crystal  symmetry  system  method  result
(001) Pd$_5$Ag$_2$ surface  C2/c, No. 15  10.7 Å thin film  r2SCAN meta-GGA  mean distance to the nearest neighbour 2.724 Å; distance between the film's outermost nuclei 9.971 Å; shortest distance between two atoms 2.636 Å
(100) Cd$_2$HgS$_2$Te surface  I$\bar{4}$m2, No. 119  8.6 Å thin film  HSE06 hybrid DFT  mean distance to the nearest neighbour 2.553 Å; distance between the film's outermost nuclei 7.090 Å; shortest distance between two atoms 2.485 Å
NiAgSe3  C2/m  (010) surface, 17.3 Å film  r2SCAN meta-GGA  mean distance to the nearest neighbour 2.428 Å; distance between the film's outermost nuclei 16.25 Å; shortest distance between two atoms 2.300 Å
Sc2HfIn  P4/mmm  (110) surface, 6.9 Å film  r2SCAN meta-GGA  mean distance to the nearest neighbour 2.999 Å; distance between the film's outermost nuclei 5.073 Å; shortest distance between two atoms 2.946 Å
(110) ZrRuRhGa surface  F$\bar{4}$3m, No. 216  4.4 Å thin film  r2SCAN meta-GGA  mean distance to the nearest neighbour 2.576 Å; distance between the film's outermost nuclei 2.389 Å; shortest distance between two atoms 2.542 Å
(110) ZrTi$_2$V$_2$N$_5$ surface  I4/mmm, No. 139  6.4 Å thin film  r2SCAN meta-GGA  mean distance to the nearest neighbour 2.039 Å; distance between the film's outermost nuclei 4.561 Å; shortest distance between two atoms 1.948 Å
(100) WAlO$_4$ surface  Cmmm, No. 65  15.9 Å thin film  r2SCAN meta-GGA  mean distance to the nearest neighbour 1.846 Å; distance between the film's outermost nuclei 15.70 Å; shortest distance between two atoms 1.665 Å
Y$_3$RhGa$_3$Sn$_2$  -  thin film exposing the (10$\bar{1}$0) face, ≈12-Å-thick layer with the outermost Sn substituted by Ge, indices in the ordered crystal's lattice basis  DFT (PBEsol)  mean distance to the nearest neighbour 2.703 Å; height between the outermost atoms 10.56 Å; distance from a replaced site to the nearest atom of the rest of the film 2.637 Å